DFT results

Calculations on the neutral Er vacancy in tetragonal ErIr₂Si₂ (I4/mmm) (25-atom supercell) with r²SCAN yield a spin polarisation near the Fermi level of -54.66 %, a total spin magnetic moment of the cell of 11.47 Bohr magnetons and a maximum site-projected spin moment of 2.767 Bohr magnetons.
Calculations on orthorhombic CoSeBr (Pmmn) with TASK (remark: doubtful) yield a spin polarisation near the Fermi level of 32.43 %.
Calculations on a neutral Fe vacancy in Ba3Fe2InO9 (P-3m1) (30-atom cell) with AM05 (remark: doubtful) yield a spin polarisation near the Fermi level of -14.02 % and a total spin magnetic moment of the cell of 10.27 Bohr magnetons.
Calculations on a (110)-oriented surface of tetragonal FeRh₅Ga₄ (P4/mmm) (film thickness 4.2 Å) with AM05 (remark: doubtful) yield a spin polarisation near the Fermi level of -19.32 %.
Calculations on the (110) surface of MnNi2Ga3 (P4/mmm) (7.7 Å film) with HSE yield a spin polarisation near the Fermi level of -10.57 % and a maximum site-projected spin moment of 4.256 Bohr magnetons.
With HSE, we obtain for the (110) surface of Hf3ZrFe4 (P4/mmm) (4.4 Å film) a spin polarisation near the Fermi level of -23.21 % and a maximum site-projected spin moment of 2.788 Bohr magnetons.
Calculations on a neutral Ir-on-Ti antisite in Ti2CrIr (P4/mmm) (32-atom cell) with r²SCAN+rVV10 yield a spin polarisation near the Fermi level of -49.50 % and a maximum site-projected spin moment of 1.631 Bohr magnetons.
With GGA-PBEsol, we obtain for the (100) surface of TmFe2Si2 (I4/mmm) (3.9 Å film) a spin polarisation near the Fermi level of -72.13 % and a maximum site-projected spin moment of 1.671 Bohr magnetons.
Calculations on a Co dopant on a Ti site in Cu3Au-type TiPt₃ (1 out of 8) with GGA-PBEsol yield a spin polarisation near the Fermi level of -23.70 %, a total spin magnetic moment of the cell of 2.901 Bohr magnetons and a maximum site-projected spin moment of 2.100 Bohr magnetons.
With r²SCAN, we obtain for a Mn dopant on a vanadium site in orthorhombic Ti₃VN₄ (Cmmm) (1 out of 4) a spin polarisation near the Fermi level of -2.33 %, a total spin magnetic moment of the cell of 7.171 Bohr magnetons and a maximum site-projected spin moment of 3.910 Bohr magnetons.
With BEEF-vdW, we obtain for orthorhombic Co₂Te₂ClBr (Pmm2) a spin polarisation near the Fermi level of -3.37 % and a maximum site-projected spin moment of 0.054 Bohr magnetons.
With BEEF-vdW, we obtain for a (112̄0)-oriented surface of trigonal CoAg₃Cu₂ (P3m1) (film thickness 6.8 Å) (remark: doubtful) a spin polarisation near the Fermi level of -42.20 %.
With LDA, we obtain for a (101̄0)-oriented surface of hexagonal Mg₂FeGa₃ (P6₃/mmc) (film thickness 13.5 Å) (remark: doubtful) a spin polarisation near the Fermi level of -22.62 %.
With optB88-vdW, we obtain for a neutral La vacancy in LaNi4Au (P-6m2) (36-atom cell) a spin polarisation near the Fermi level of -26.76 %, a total spin magnetic moment of the cell of 5.995 Bohr magnetons and a maximum site-projected spin moment of 0.332 Bohr magnetons.
Calculations on Cr substituting for Sc in rock-salt ScS (Fm-3m) (1 in 16) with r²SCAN yield a spin polarisation near the Fermi level of 1.55 %.
With r²SCAN, we obtain for a (101̄0)-oriented surface of ZrNiAl-type GdPdAl (film thickness 6.2 Å) a spin polarisation near the Fermi level of 10.06 % and a maximum site-projected spin moment of 6.900 Bohr magnetons.